DFT results

CCSD(T)//ωB97X-D3(BJ) run on gaseous CMe2, name: dimethylcarbon (remark: not checked against measurements; spin-contaminated) finished: anion vertical detachment energy = 0.48 eV
ωB97M-V//ωB97X-D3(BJ) run on gaseous MoCl2(NCMe), name: (acetonitrile)dichloromolybdenum (remark: the singlet is spin-contaminated, so the true gap is probably about twice this) finished: electronic energy of the singlet relative to the triplet = 0.31 eV
r2SCAN run on In-Ga-Zn oxide (amorphous, 1:2:1 metal atomic ratio), interstitial H (charge 0; as H on metal; nearest metals Zn at 1.7 Å, Zn at 2.6 Å, Ga at 2.9 Å, Ga at 3.2 Å and Zn at 3.3 Å) (remark: not checked against measurements; a learned potential made the glass; the structure isn't a minimum in HSE06; this form is never the stable one in HSE06) finished: standard deviation of the whole ESR pattern from In, Ga and H hyperfine splittings = 17.2 mT, standard deviation of the whole ESR pattern from In, Ga and H hyperfine splittings (without the nucleus that adds most) = 2.6 mT, participation ratio of the spin (as a share of a cell of about 170 atoms) = 0.026
HISS run on N occupying the oxygen site in amorphous 2:1:1 In-Ga-Zn oxide (remark: a learned potential made the glass; not checked against measurements, and a related check on crystals missed) finished: standard deviation over sites of the reaction energy of filling the O vacancy (from ½N2, charge 0 when empty and -1 when filled, Fermi level at the conduction band minimum) = 0.59 eV, standard deviation over sites of the reaction energy of filling the O vacancy (from ½N2, charge +2 when empty and -1 when filled, Fermi level at the conduction band minimum) = 0.76 eV